DFT results

[PBEsol+D3(BJ)] TeSe3O8 (Ama2) (remark: doubtful: it includes the strain energy of another functional's geometry): formation energy referenced to the P42/mbc phases of SeO2 and TeO2 = 2.224 meV atom⁻¹